First-principles data

We ran AM05 on Pd4Au3In2 (C2/m) and found that its DOS within ~0.4 eV of EF is 0.346 states/eV per atom.
When Sn3PbO8 (Pm, monoclinic) is calculated with MS0 (remark: doubtful: it includes the strain energy of another functional's geometry), the mixing enthalpy with respect to Pnma PbO2 and Pnma SnO2 is 13.69 meV per atom.
When Ba7SrGe4As8 (P1, triclinic) is calculated with hybrid DFT (HSE06) (remark: doubtful: it includes the strain energy of another functional's geometry), the mixing enthalpy with respect to P21/c Ba2GeAs2 and P21/c Sr2GeAs2 is 2.094 meV per atom.
When the (111) surface of Rb2NbCl6 (Fm-3m) (23.0 Å film) is calculated with DFT (r2SCAN), the mean NN distance is 2.662 Å, the slab thickness between the outermost nuclei is 20.24 Å and the minimum atomic pair distance r_min is 2.410 Å.
When the (110) facet of BaGeAs2 (I-42d, tetragonal) (15.8 Å thin film) is calculated with DFT-PBEsol, the VBM depth below vacuum is 3.70 eV.
When neutral V_Pt in D019 Co3Pt (24-atom simulation cell, Pt-rich chemical potentials) is calculated with r²SCAN+rVV10, the defect formation enthalpy ΔHf is 2.73 eV.
We ran DFT (LDA) on neutral N_i in Mg7In (C2/m, monoclinic) (32-atom simulation cell, Mg-rich chemical potentials) (remark: doubtful: it includes the strain energy of another functional's geometry) and found that its defect formation enthalpy ΔHf is -1.57 eV.
We ran LDA (VWN) on Co2FeSi (Fm-3m) (remark: doubtful) and found that its spin polarization ratio near the Fermi energy is -65.81 %.
We ran PBEsol+DMFT on Ru2Ir2Co5Pt (C2/m, monoclinic) and found that its largest screened d-shell local moment in the paramagnetic phase is 0.724 μ_B, its largest instantaneous d-electron local moment is 1.623 μ_B and its effective mass enhancement is 1.746.
When neutral V_Mo (next to 3 S and 3 Se) in WMo3S4Se4 (P-6m2, hexagonal) (simulation box of 36 atoms) is calculated with TM, the calculated energy separation between the highest filled and lowest empty states is 0.000 eV.
When a neutral Al interstitial in In3Ga3AlSb7 (P1) (28-atom cell) is calculated with DFT (r2SCAN), the calculated energy separation between the highest filled and lowest empty states is 0.000 eV.
We ran hybrid DFT (HSE06) on the (11-20) surface of LaNiCuGa (R3m) (8.4 Å film) and found that its calculated band gap is 0.00 eV.
We ran DFT-PBEsol on MnCo4Pd (P2/m) and found that its a-axis length is 4.370 Å, its b lattice parameter is 2.565 Å, its c is 6.202 Å, its D_calc is 9.489 g cm⁻³, its mean NN distance is 2.440 Å and its conventional-cell β is 91.15 degrees.
We ran revTPSS on the (001) facet of TiSiO4 (titanium orthosilicate) (P-421m, tetragonal) (5.7 Å thin film) (remark: doubtful: it includes the strain energy of another functional's geometry) and found that its γ_surf is 0.72 J/m^2.
We ran SOGGA on the (101) surface of YV2Al4 (I4/mmm) (8.2 Å film) and found that its DOS within ~0.2 eV of EF is 0.948 states/eV per atom.
When neutral vanadium on the Pd site (site 2 of 4) in V2Pd9Bi (P4/mmm, tetragonal) (simulation box of 24 atoms) is calculated with DFT-PBEsol, the DOS within ~0.4 eV of EF is 1.006 states/eV per atom, the spin polarization ratio near the Fermi energy is 22.58 %, the total spin magnetic moment of the cell is 2.075 μ_B and the maximum site-projected spin moment is 0.570 μ_B.
When the (10-10) facet of beta-diniobium carbide (6.2 Å thin film) is calculated with rev-vdW-DF2, the DOS within ~0.2 eV of EF is 0.574 states/eV per atom.
When Mo2WNi3P3 (Amm2, orthorhombic) is calculated with hybrid DFT (HSE06), the DOS within ~0.4 eV of EF is 0.450 states/eV per atom and the mixing enthalpy with respect to P-62m WNiP and P-62m MoNiP is -3.246 meV per atom.
We ran r²SCAN+rVV10 on the (11-20) facet of BaPdO3 (P63mc, hexagonal) (5.7 Å thin film) and found that its γ_surf is 0.95 J/m^2.
We ran PET-OMat-S (machine-learned potential) on Ca_Mg (next to 4 Ir, 4 Li and 6 Mg) in Li2MgIr (P-43m, cubic) (1 out of 8) and found that its substitution energy E_sub is 0.43 eV.
We ran vdW-DF2 on a neutral Ga vacancy (site 2 of 3) in Ga3AlNAs3 (Pm) (32-atom cell) (remark: doubtful) and found that its total spin magnetic moment of the cell is 0.264 μ_B and its maximum site-projected spin moment is 0.042 μ_B.
When Zn6TeSe5 (C2) is calculated with DFT (r2SCAN), the E_f is -0.61 eV atom⁻¹.
When neutral V_Se (site 2 of 2) in ordered PbSe0.5Te0.5 (C2/m, monoclinic) (36-atom supercell, elemental reference states) is calculated with DFT-PBEsol, the defect formation enthalpy ΔHf is 2.30 eV.
When Sc4CSeS2 (I4/mmm, tetragonal) is calculated with r²SCAN+rVV10 (remark: doubtful: the cell and its end members may not have kept one structure), the mixing enthalpy with respect to I4/mmm Sc4CS3 and I4/mmm Sc4CSe3 is 2.913 meV per atom.